DFT results

Formula	Symmetry	Method	Average volume per atom [A^3/atom]
SrCaThPo4	P2/m	r²SCAN	42.0
Ag5Ti3Sr	#63	r²SCAN	20.0
Sc2SbS5	#2	r2SCAN+rVV10	23.4
V2GaO6	#14	r²SCAN	9.9
Pd6GeSb2	#189	r²SCAN	16.7
PtGeO3	#15	r²SCAN	10.6
Ti3ScN5	#2	r²SCAN	11.4
Mn2Na2GeO5	#62	r²SCAN	13.0
Ac5GdO8	#156	r²SCAN	19.8
WSb2F	#147	r2SCAN+rVV10	22.2
Mg2VSe4F	Pm	r2SCAN+rVV10	19.3
Ga3S4	#166	r2SCAN+rVV10	18.5